First-principles data

formula  symmetry  case  functional  remark  result
IrTaGe  F-43m  biaxially strained by -2% in the (110) plane  r2SCAN meta-GGA  -  lowest zone-centre optic mode frequency (negative when imaginary) 179.0 cm⁻¹; average high-frequency dielectric constant 16.44; isotropically averaged refractive index n(λ → ∞) 4.054
Hf2PtS6  P-3m1  +2% uniaxial strain along [11-20], other dimensions held  r²SCAN+D3(BJ)  without LO-TO splitting  ω_max(Γ) 335 cm⁻¹
Ti3N2  R3m  fixed Hf3N2 cell  AM05  -  density of electronic states g(E) within roughly 0.2 eV on either side of the Fermi level 0.882 states/eV per atom
GaBa2O3Cl  P4/nmm  -  MACE-MPA-0 (machine-learned potential)  -  V/N 18.5 Å^3/atom
Al4GaAs4Sb  I-4m2  -  r2SCAN meta-GGA  -  Tr(κL)/3 at 300 K 35.85 W m-1 K-1; κ_lat ⊥ c at 300 K 41.96 W m-1 K-1; κl,avg (300 K, no isotope scattering) 36.45 W m-1 K-1
HfZrGe2  R-3m  -  TPSS  -  V/N 20.1 Å^3/atom
IrBaSiO6  P312  -  DFT (PBEsol)  doubtful  enthalpy of formation -1.94 eV per atom
HfIr5Al4  P4/mmm  -  vdW-DF2  -  V/N 15.4 Å^3/atom
BiAgSr  I4_1md  -  r2SCAN meta-GGA  -  lowest zone-centre optic mode frequency (negative when imaginary) 26.90 cm⁻¹
In3Na3SeS5  P31m  P = 1 GPa  r2SCAN meta-GGA  -  calculated direct gap Eg,dir 2.552 eV
GaPd2ZnSr  I-4m2  -  DFT (PBEsol)  without LO-TO splitting  ω_max(Γ) 193 cm⁻¹
Ga3N2As  P63mc  -  sX-LDA  -  calculated energy band gap 0.00 eV